First-principles data

vdW-DF2 predicts that HfInSn [Cmcm] has a DOS near E_F (about ±0.2 eV) of 0.493 states/eV per atom.
LDA gives tetragonal Cr2TiV5 [I4/mmm] a DOS near E_F (about ±0.2 eV) of 1.500 states/eV per atom.
M06-SX gives As4Te3 [R-3m] a DOS near E_F (about ±0.2 eV) of 0.057 states/eV per atom.
HSE06 predicts that hexagonal CInY2 [P63/mmc] has a DOS near E_F (about ±0.2 eV) of 0.464 states/eV per atom, a G_VRH of 48.96 GPa, a Hill Young's modulus E_H of 120.0 GPa, a stiffness matrix element C11 of 152.3 GPa, a stiffness matrix element C12 of 46.20 GPa and a stiffness matrix element C13 of 24.11 GPa.
PBEsol gives hexagonal AuCu6Sn [P-6m2] a DOS near E_F (about ±0.2 eV) of 0.331 states/eV per atom, a G_VRH of 38.33 GPa, a Hill Young's modulus E_H of 106.0 GPa, a stiffness matrix element C11 of 203.9 GPa, a stiffness matrix element C12 of 138.8 GPa and a stiffness matrix element C13 of 108.0 GPa.
SOGGA11 gives orthorhombic Si2W3Zr [Fmm2] (same cell size and shape as ZrTa3Si2) a DOS near E_F (about ±0.2 eV) of 0.815 states/eV per atom.
HSE06 gives orthorhombic BaGa5Ir2 [Immm] (sheared by +1.5% between the [001] and [100] axes) a DOS near E_F (about ±0.2 eV) of 0.356 states/eV per atom.
LDA predicts that rhombohedral GaLa2Te [R-3m] has a DOS near E_F (about ±0.2 eV) of 0.741 states/eV per atom and an average band velocity magnitude at E_F of 3.092 10⁵ m/s.
MS2 gives tetragonal Nb7Si [I4/mmm] a DOS near E_F (about ±0.2 eV) of 1.093 states/eV per atom.
r2SCAN-L gives orthorhombic Al4CuRu3 [Cmmm] a DOS near E_F (about ±0.2 eV) of 0.283 states/eV per atom.
PBEsol predicts that tetragonal Al3Ru2 [I4/mmm] (under 2.5 GPa pressure) has a DOS near E_F (about ±0.2 eV) of 0.261 states/eV per atom.
N12 predicts that rhombohedral AlCoSr2 [R3m] has a DOS near E_F (about ±0.2 eV) of 0.846 states/eV per atom and an average band velocity magnitude at E_F of 3.146 10⁵ m/s.
PBEsol gives Co2Pd3Pt4 [C2/m] a DOS near E_F (about ±0.2 eV) of 1.102 states/eV per atom, a spin polarization near the Fermi level of -40.61 % and a highest spin magnetic moment among all atomic sites of 2.018 μB.
LDA gives full-Heusler Co2GaZr a DOS near E_F (about ±0.2 eV) of 0.697 states/eV per atom, an average band velocity magnitude at E_F of 2.567 10⁵ m/s, a spin polarization near the Fermi level of 25.07 %, a highest spin magnetic moment among all atomic sites of 0.406 μB, a magnetocrystalline anisotropy energy E_MCA (positive favors an easy axis) of 0.000 meV/atom and a magnetocrystalline anisotropy energy density (positive for an easy axis) of 0.000 MJ/m³.
mBEEF gives monoclinic AsB4GaSb4 [Cm] ((001) in-plane biaxial strain of -2.4%) a DOS near E_F (about ±0.2 eV) of 0.037 states/eV per atom.
PBEsol+SOC predicts that Cr2Ru [Fd-3m] has a DOS near E_F (about ±0.2 eV) of 0.786 states/eV per atom.
OFR2 predicts that orthorhombic CoRh [Pnma] has a DOS near E_F (about ±0.2 eV) of 1.468 states/eV per atom, a spin polarization near the Fermi level of 11.97 % and a highest spin magnetic moment among all atomic sites of 1.874 μB.
PBEsol predicts that trigonal As2In3Sb [P-3m1] has a DOS near E_F (about ±0.2 eV) of 0.478 states/eV per atom.
PBEsol+D3 predicts that Li5AgSe4 [C2/m] has a DOS near E_F (about ±0.2 eV) of 0.155 states/eV per atom.
LDA predicts that orthorhombic Ag3CuRu2 [Amm2] (under biaxial strain of +1.5% in the (001) plane, other dimensions fixed) has a DOS near E_F (about ±0.2 eV) of 1.397 states/eV per atom, a spin polarization near the Fermi level of -8.76 % and a highest spin magnetic moment among all atomic sites of 0.417 μB.
WC predicts that tetragonal PbSe3SnZn [I4mm] has a DOS near E_F (about ±0.2 eV) of 0.118 states/eV per atom.
r2SCAN gives cubic BiNdNi [F-43m] a DOS near E_F (about ±0.2 eV) of 2.525 states/eV per atom, an average band velocity magnitude at E_F of 0.740 10⁵ m/s, a spin polarization near the Fermi level of 87.19 % and a highest spin magnetic moment among all atomic sites of 3.250 μB.
OFR2 predicts that monoclinic AlGaInIr2PdTa3 [Pm] (+0.75% [001] uniaxial strain) has a DOS near E_F (about ±0.2 eV) of 0.451 states/eV per atom.
LDA predicts that ScInCS [P2/m] (+1.5% uniaxial strain along [001]) has a DOS near E_F (about ±0.2 eV) of 0.174 states/eV per atom.